Computed values

compound	system	theory	remark	result
an isolated pair of neutral Fe and Cd atoms	lowest electronic state found, head-on collision, by centre-of-mass energy	scalar-relativistic ωB97M-V	not checked against measurements	distance of closest approach (at 1000 eV) 0.609 Å; distance of closest approach (at 3000 eV) 0.4332 Å
pseudomorphic W on bare WC(0001), ending in W	1 ML thick	r2SCAN+rVV10	-	work function 4.82 eV; shortest distance from the first layer to substrate W 2.56 Å; Bader charge per atom of the first layer -0.08 e; magnitude of the top layer's Hirshfeld spin moment per atom 0.00 μB; top layer's d-band centre relative to the Fermi level 0.14 eV